Calculated properties

zinc-blende silicon carbide, titanium-on-silicon substitution, neutral, defect concentration 1 × 10²⁰ cm⁻³ by PBEsol (partly with r2SCAN force constants) + T-matrix and Boltzmann transport (remark: the same calculation in r2SCAN missed its lab check; may not be converged in the phonon mesh; from a small supercell, whose images affect the defect strongly) -> lattice thermal conductivity κ_L at 300 K for a boundary mean free path of 20 nm 30.6 W/mK, lattice thermal conductivity κ_L at 300 K for a boundary mean free path of 100 nm 69.9 W/mK, lattice thermal conductivity κ_L at 300 K for a boundary mean free path of 1000 nm 131 W/mK